{"formula": "AgTaO3", "sg": "R-3c", "xc": "PBE0@PBE", "computed band gap [eV]": 4.4}
{"formula": "Pd₂Ni₂GeSi₃", "sg": "#6", "case": "(001) in-plane biaxial strain of +3%", "xc": "PET-OMat-S (machine-learned potential)", "energy difference ΔE with respect to the unstrained lattice [meV atom⁻¹]": 13.80, "average in-plane stress (tensile positive) [GPa]": 5.101}
{"formula": "cubic BaZrO3", "sg": "Pm-3m", "xc": "GLLB-SC", "effective mass of electrons [m_0]": 0.60}
{"formula": "GaSiGe₂", "sg": "#1", "case": "P1 atomic arrangement with 62% mixed pairs", "xc": "MS2", "remark": "doubtful: it includes the strain energy of another functional's geometry", "ΔEf [eV atom⁻¹]": 0.2}